First-principles data

r2SCAN+rVV10 run on H adsorbed on clean Mo(100), coverage 1.3 nm⁻², simulation cell with a 0.79 nm² cross-section parallel to the surface (remark: from a provisional projection; r2SCAN+rVV10's magnetism here may be an artefact) finished: mean H-Mo ICOHP for added H bonded to 2 Mo = -2.06 eV, mean ICOBI per H–Mo bond, added H with 2 Mo neighbors = 0.33